{"compound": "Ba5ZnCd5", "space_group": "Amm2", "method": "DFT (r2SCAN)", "electronic density of states near the Fermi level (within about 0.4 eV) [states/eV per atom]": 0.866}
{"compound": "C4N5S3", "space_group": "P-1", "method": "r²SCAN+D3(BJ)", "electronic density of states near the Fermi level (within about 0.4 eV) [states/eV per atom]": 0.183}
{"compound": "CaAuIn", "space_group": "Pnma", "method": "DFT-PBEsol", "electronic density of states near the Fermi level (within about 0.4 eV) [states/eV per atom]": 0.452}
{"compound": "Zr2Ti2W3N7", "space_group": "R3m", "system": "on the lattice of Zr2Ti2Cr3N7", "method": "optPBE-vdW", "electronic density of states near the Fermi level (within about 0.4 eV) [states/eV per atom]": 0.435}
{"compound": "V10CuAu", "space_group": "C2/m", "system": "+1.5% shear strain between [010] and [100]", "method": "r²SCAN+SOC", "electronic density of states near the Fermi level (within about 0.4 eV) [states/eV per atom]": 1.016}
{"compound": "Bi2Sn3Sb6", "space_group": "R3m", "system": "at 0.5 GPa", "method": "DFT-PBEsol", "electronic density of states near the Fermi level (within about 0.4 eV) [states/eV per atom]": 0.408}
{"compound": "Cu4Cd3GeBi4", "space_group": "P-43m", "method": "DFT-PBEsol", "electronic density of states near the Fermi level (within about 0.4 eV) [states/eV per atom]": 0.347}
{"compound": "Ir2Ga5", "space_group": "C2/c", "system": "-3% uniaxial strain along [010]", "method": "hybrid DFT (HSE06)", "electronic density of states near the Fermi level (within about 0.4 eV) [states/eV per atom]": 0.135, "energy difference ΔE with respect to the unstrained lattice [meV/atom]": 9.370, "uniaxial tensile stress (negative in compression) [GPa]": -6.250}
{"compound": "Zr2W3TiC6", "space_group": "P4mm", "system": "+2% biaxial strain in the (100) plane", "method": "DFT (r2SCAN)", "electronic density of states near the Fermi level (within about 0.4 eV) [states/eV per atom]": 0.365, "energy difference ΔE with respect to the unstrained lattice [meV/atom]": 14.80, "average in-plane stress (tensile positive) [GPa]": 10.89}
{"compound": "Ti2TaMoC3", "space_group": "P-1", "system": "P-1 order with 80% unlike pairs", "method": "hybrid DFT (HSE06)", "electronic density of states near the Fermi level (within about 0.4 eV) [states/eV per atom]": 0.334}
{"compound": "W5MoN6", "space_group": "P3m1", "system": "+2% biaxial strain in the (0001) plane, other dimensions held", "method": "DFT-PBEsol", "electronic density of states near the Fermi level (within about 0.4 eV) [states/eV per atom]": 0.703, "energy difference ΔE with respect to the unstrained lattice [meV/atom]": 17.05, "average in-plane stress (tensile positive) [GPa]": 11.25}
{"compound": "TaTi5Fe4Cu2", "space_group": "I4/mmm", "method": "DFT (r2SCAN)", "remark": "doubtful: the average over energy may be far from the value at the Fermi level itself, and can even change the other way", "electronic density of states near the Fermi level (within about 0.4 eV) [states/eV per atom]": 0.743}
{"compound": "ZnNiO2", "space_group": "R3m", "system": "spins parallel", "method": "DFT (LDA)", "electronic density of states near the Fermi level (within about 0.4 eV) [states/eV per atom]": 0.599, "degree of spin polarisation around EF [%]": -61.62, "largest local spin magnetic moment μ_spin [Bohr magnetons]": 1.439}
{"compound": "V2IrCo", "space_group": "R-3m", "method": "hybrid DFT (HSE06)", "remark": "not the ground state", "electronic density of states near the Fermi level (within about 0.4 eV) [states/eV per atom]": 0.528, "degree of spin polarisation around EF [%]": 52.30, "largest local spin magnetic moment μ_spin [Bohr magnetons]": 2.025}
{"compound": "HfZr2TiN4", "space_group": "Fmmm", "method": "DFT-PBEsol", "electronic density of states near the Fermi level (within about 0.4 eV) [states/eV per atom]": 0.353, "energy per atom referenced to the Pmmm atomic arrangement [meV/atom]": -9.535}
{"compound": "Mg2TaO3", "space_group": "Immm", "system": "on the lattice of Mg2VO3", "method": "DFT-PBEsol", "remark": "doubtful: a missing or small moment may come from starting with too little spin, or none", "electronic density of states near the Fermi level (within about 0.4 eV) [states/eV per atom]": 0.301}
{"compound": "PdNi4Cu4In3", "space_group": "P3m1", "system": "at 3 GPa", "method": "SCAN+rVV10", "electronic density of states near the Fermi level (within about 0.4 eV) [states/eV per atom]": 0.497}
{"compound": "V3HgN2", "space_group": "P63/mmc", "method": "TASK", "electronic density of states near the Fermi level (within about 0.4 eV) [states/eV per atom]": 0.673}
{"compound": "Ir2Rh4Al3Ga3", "space_group": "Pmmm", "method": "r²SCAN+SOC", "remark": "doubtful: the average over energy may be far from the value at the Fermi level itself, and can even change the other way", "electronic density of states near the Fermi level (within about 0.4 eV) [states/eV per atom]": 0.344}
{"compound": "LuPd3Au", "space_group": "P1", "system": "P1 order with 44% unlike pairs", "method": "DFT-PBEsol", "electronic density of states near the Fermi level (within about 0.4 eV) [states/eV per atom]": 0.538, "energy per atom referenced to the Cm atomic arrangement [meV/atom]": 5.392}
{"compound": "Nb4Mo8IrRh3", "space_group": "Cm", "system": "+1.5% biaxial strain in the (001) plane", "method": "hybrid DFT (HSE06)", "electronic density of states near the Fermi level (within about 0.4 eV) [states/eV per atom]": 0.746, "energy difference ΔE with respect to the unstrained lattice [meV/atom]": 11.71, "average in-plane stress (tensile positive) [GPa]": 7.742}
{"compound": "Ni8AgAu3", "space_group": "P-6m2", "method": "DFT (r2SCAN)", "electronic density of states near the Fermi level (within about 0.4 eV) [states/eV per atom]": 1.171, "largest local spin magnetic moment μ_spin [Bohr magnetons]": 0.810}
{"compound": "Sr4Sc2C", "space_group": "I41/amd", "method": "DFT (r2SCAN)", "remark": "doubtful: a missing or small moment may come from starting with too little spin, or none", "electronic density of states near the Fermi level (within about 0.4 eV) [states/eV per atom]": 1.892}
{"compound": "Hf2MnCo3", "space_group": "P63/mmc", "method": "DFT (r2SCAN)", "remark": "not the ground state", "electronic density of states near the Fermi level (within about 0.4 eV) [states/eV per atom]": 0.888, "degree of spin polarisation around EF [%]": -26.61, "largest local spin magnetic moment μ_spin [Bohr magnetons]": 2.881}